Computed values

With r2SCAN+rVV10, we obtain for a neutral O atom on As's site in clean (110)-oriented AlAs surface (in-plane supercell area 1.36 nm²) (remark: includes a rearrangement of the surface; the dopant has lost some of that site's bonds) a ⟨d(O–host)⟩ for O in atomic layer 2 of 1.88 Å and a bond length averaged over all bonds from a third-atomic-layer O atom to the host lattice of 1.90 Å.